SnC2N2Se2 (P-1, triclinic) by rVV10 → minimum optical phonon frequency ω_min at the Γ point (imaginary modes negative) 36.83 cm-1